Computed values

(cyclopentadienyl)tris(dimethylamido)hafnium adsorbed on a full inhibitor layer of acetylacetone (enol) (bound by Hacac + OH* → C5H7O2* + H2O; 3.3 per nm²), less one molecule per cell, on a-HfO$_{2}$ with a surface OH coverage of 6.7 per nm² (supercell area 1.19 nm², p$_{gas}$ = 10 Pa) was studied in transition-state theory on r2SCAN+rVV10 (remark: not checked against measurements; one patch of a glass that a learned potential made; with estimated vibrations), where its log10 of the equilibrium fractional coverage by the intact molecule, ignoring reactions (250 °C) equals -9.0.

Within LC-ωPBE-D3(BJ)/SMD//B3LYP-D4 with no outer waters and a literature proton hydration energy, the aqueous half-reaction [CrF(H2O)5]²⁺ + e⁻ ⇌ [CrF(H2O)5]⁺ (remark: the same calculation in ωB97M-V/SMD missed its lab check; the method's mean absolute error on like measurements is 0.44 V) is found to have a standard reduction potential vs SHE of -0.05 V.

A Ga atom (bonded to 5 O; 3.18 Å from the defect) at an O vacancy (charge +2; the missing O was bonded to 1 In and 2 Ga; nearest metals In at 2.1 Å, Ga at 2.2 Å, Ga at 2.3 Å, Ga at 2.7 Å and Ga at 3.2 Å) in amorphous indium gallium oxide with an atomic In:Ga ratio of 1:1 was studied in r2SCAN (remark: such values missed their lab check; a learned potential made the glass; includes a lasting rearrangement of the glass), where its quadrupole coupling C_Q of ⁷¹Ga equals 25.8 MHz and its field-gradient asymmetry η equals 0.40.

The removal of one surface atom as InF3(g) on initially clean InP(110) after adsorption of 16.3 F atoms per nm² (in-plane supercell area: 1.47 nm2) was studied in RPBE//r2SCAN+rVV10 (remark: not checked against measurements; a rebuilt layer, which a real surface needn't reach; an upper bound), where its removal energy (at the easiest site found, with any ligands taken from the surface) equals 1.88 eV.

Within r2SCAN + Landauer transport, the (10$\bar{1}$4)[1$\bar{2}$10] symmetric tilt GB in hcp Ti (remark: this method missed its lab check) is found to have a specific resistance of one spin channel alone (spin up) of 4.82 fΩ m² and a specific resistance of one spin channel alone (spin down) of 4.51 fΩ m².

Within harmonic transition-state theory on r2SCAN+rVV10//rev-vdW-DF2, IrCl(CO)$_{3}$* + AlI$_{2}$* -> Ir(CO)$_{3}$* + AlClI$_{2}$* on Al/Ir-terminated IrAl (110) (remark: the same calculation in rev-vdW-DF2 missed its lab check on barriers; only an estimate, as no saddle converged) is found to have a log10 of the forward rate constant in s⁻¹ (200 °C, per site at unit coverages) of 13.0, a log10 of the forward rate constant in s⁻¹ (300 °C, per site at unit coverages) of 13.1, a log10 of the forward rate constant in s⁻¹ (400 °C, per site at unit coverages) of 13.1 and a log10 of the backward rate constant in s⁻¹ (300 °C, per site at unit coverages) of -0.1.

The reaction N-H* + GaMe3 → N-GaMe2* + CH4 (first ligand exchange) on NH$_{2}$- and H-passivated Si(100)-2×1 with one of each per dimer, lined up on opposite sides of the dimer row (computational cell spanning 1.18 nm^2) was studied in transition-state theory on HSE06-D3(BJ)//r2SCAN+rVV10 with a CCSD(T) cluster correction (remark: r2SCAN+rVV10 missed its lab check on barriers), where its log10 of the rate of crossing the barrier in s⁻¹ (from the gas at 1 Torr, per free site, 100 °C) equals -5.2, its log10 of the rate of crossing the barrier in s⁻¹ (from the gas at 1 Torr, per free site, 200 °C) equals -4.1, its log10 of the rate of crossing the barrier in s⁻¹ (from the gas at 1 Torr, per free site, 300 °C) equals -3.3, its log10 of the rate of crossing the barrier in s⁻¹ (from the gas at 1 Torr, per free site, 400 °C) equals -2.8, its log10 of the rate constant of crossing the barrier in s⁻¹ (from the adsorbed state, 100 °C) equals -4.3 and its log10 of the rate constant of crossing the barrier in s⁻¹ (from the adsorbed state, 200 °C) equals -0.4.

Within LAK, Heusler Ni$_{2}$ZrAl (remark: not checked against measurements; the lattice has imaginary phonons at 295 K in one or more functionals) is found to have a Fermi surface area summed over both spins of 31.4 Å⁻², a mean Fermi velocity of 3.77 ×10⁵ m/s and a density of states at the Fermi level of 0.785 states/(eV atom).

Within ωB97M-V/C-PCM//B3LYP-D4, the aqueous cleavage of the Ge-H bond of GeH(GeH3)2-H (a cluster model of germanium) by OH⁻ (6 further explicit waters, etchant at 1 mol/L, direct path with no adduct) (remark: this method missed its lab check; no saddle was found, so a constrained structure stands in for it) is found to have a Gibbs energy of the first transition state relative to the separated reactants (Ge-O forms and Ge-H breaks, 25 °C) of 126.4 kJ/mol.

Within HSE06 on r2SCAN+rVV10 geometries, calcium-doped HfO$_{2}$, monoclinic P21/c polymorph, 3.12% cation-site substitution, 1.56% of O sites vacant as compensation (on a (111) polar-phase template at +1% epitaxial strain, in its own energetically favored orientation, one Hf$_{31}$CaO$_{63}$ quasirandom configuration) (remark: not checked against measurements) is found to have an energy relative to the polar Pca21 film of 42.6 meV per formula unit.

Within RPBE on rescaled r2SCAN geometries, a freestanding (100) thin film (t = 3.04 nm) of Rh (#225) (16-layer slab) (remark: this method missed its lab check on elements' work functions) is found to have a work function of 4.88 eV.

PCl3 adsorbed on p(2×2) asymmetric-dimer structure of clean Si$_{0.5}$Ge$_{0.5}$(100) (supercell area 1.22 nm², p$_{gas}$ = 10 Pa) was studied in transition-state theory on optB88-vdW//r2SCAN+rVV10 (remark: not checked against measurements; one random arrangement of the alloy), where its log10 of the equilibrium fractional coverage by the intact molecule, ignoring reactions (250 °C) equals -4.8.

Within B3LYP-D4/C-PCM, the intermediate in the aqueous cleavage of the Zn-O bond of Zn(OH)(H2O)2-OIn(OH)2(H2O) (a cluster model of an oxide of In, Ga, Zn or Sn, such as IGZO or ITO) by HCl (3 further explicit waters, etchant at 1 mol/L, its parts already together, a path on which the metal first binds the new group; at this point: with the bond whole and a new group other than water on the metal) is found to have a Zn-O distance (bond to the leaving group) of 2.001 Å, a Zn-Cl distance (new bond) of 2.235 Å and an angle between the new bond and the bond to the leaving group of 117 degrees.

Co at the coincidence boundary between Cu (001) and TiN (001) (substitutional solute on the Cu sublattice at 1.3 Å from the interfacial plane, 0.83 nm² per solute, 13:9 supercell matching, rotation 33.7°, in-plane strain in TiN of 1.5% and 1.5%) was studied in r2SCAN (remark: not checked against measurements; an idealized interface, with no sites tried inside the TiN), where its segregation energy from a substitutional site in bulk Cu (negative if bound) equals -0.24 eV.

Hf$_{0.5}$Zr$_{0.5}$O$_{2}$ (Pbcn, SG 60) with lead at 3.12% of cation sites, charge neutrality being kept by oxygen vacancies at 1.56% of oxygen sites (cell and ions relaxed to zero stress, single Zr$_{16}$Hf$_{15}$PbO$_{63}$ SQS cell) was studied in HSE06 on r2SCAN+rVV10 geometries (remark: not checked against measurements), where its highest filled level relative to the polar Pca21 phase's (aligned at the anions) equals -0.25 eV and its lowest empty level relative to the polar Pca21 phase's (aligned at the anions) equals 0.04 eV.

the aqueous cleavage of the In-P bond of In(OH)2(H2O)-PH2 (a cluster model of InP) by water (helped by NH3) (3 further explicit waters, etchant at 1 mol/L, hydrolysis) was studied in B3LYP-D4/C-PCM (remark: this method missed its lab check; the metal has fewer neighbors than in many solids, so may react far more easily than its film; the metal may hold too few waters; ωB97M-V's barriers on metals are below measured ones), where its Gibbs energy rise at 25 °C (between the two points that set ωB97M-V's barrier) equals 105.2 kJ/mol.